Simulation summary

compound; case; method; largest on-site spin moment [Bohr magnetons]
spinel Co₃O₄; neutral cobalt vacancy (V_Co) (4-fold site), 28-atom supercell; DFT (PBE); 2.399